Simulation summary

Crystal & Space group & System & Method & Remark & Result \\
\hline
barium zirconium oxide (Ba$_{2}$Zr$_{7}$O$_{16}$) & R-3 & interstitial O & r²SCAN with HSE06 band edges & further charges may be stable & luminescence band width at 300 K for capture of an electron by the defect with charge -1 0.76 eV \\
wollastonite (CaO$_{3}$Si) & P-1 & (010) surface plane, Si termination above CaO, from the bulk band edges & DFT-r2SCAN & - & conduction band minimum below the vacuum level 0.3 eV \\